Computed values

an intermediate of the gas-phase ligand exchange RhCl(CO)2 + Ga(CH3)3 → Rh(CH3)(CO)2 + Ga(CH3)2Cl, singlet, with both the old and the new bonds by ωB97X-D3(BJ) -> d(Ga–Cl) for the bond formed by the reaction 2.37 Å, Ga-Cl Mayer bond order (bond formed by the reaction) 0.50